DFT results

We ran anisotropic Eliashberg theory in r2SCAN on the Tc-Ru compound TcRu3 [No. 187] and found that its Tc (anisotropic Eliashberg, r2SCAN) is 3.4 K.